With HSE06 ΔSCF on r²SCAN+rVV10 geometries, we obtain for a surface Ge atom (bonded to 3 Ge, and to As of the adsorbate; 0.4 Å below the adsorbate-free surface's top heavy atom) beside reacted AsH3 (split into AsH2 (on Ge) and H (on Ge)) on bare Ge(100) in the p(2×2) buckled-dimer reconstruction (coverage = 0.78/nm2) (remark: its lab check passed, but had no case like this; a 3p hole stands in for the 3d one; other products may be lower) an EB(Ge 3d5/2) (adsorbate-free surface E_vac = 0, calibrated to one experimental line) of 33.55 eV and a Ge 3d5/2 BE shift from the substrate signal of -0.27 eV.
With PBEsol ΔSCF on r²SCAN+rVV10 geometries, we obtain for a surface Ge atom (bonded to 3 Ge, and to Ru of the adsorbate; 1.2 Å below the adsorbate-free surface's top heavy atom) beside reacted RuO4 (split into O3Ru (on Ge and Si) and O (on Si)) on Si0.5Ge0.5(100)-(2×1):H with one H per dimer atom (coverage = 0.82/nm2) (remark: its lab check passed, but had no case like this; one random arrangement of the alloy; a 3p hole stands in for the 3d one; other products may be lower) an EB(Ge 3d5/2) (adsorbate-free surface E_vac = 0, calibrated to one experimental line) of 33.96 eV and a Ge 3d5/2 BE shift from the substrate signal of 0.27 eV.